Simulation summary

With r2SCAN on HSE06 geometries, we obtain for Tc on Si's site in beta-Si3N4 (space group P63/m) (charge +1, spin 1, about Cs symmetry, nucleus: Tc with 4 N at 1.83 to 1.92 Å, part of the defect and with the most spin) (remark: not checked against measurements) a C_Q(⁹⁹Tc) of 18.0 MHz.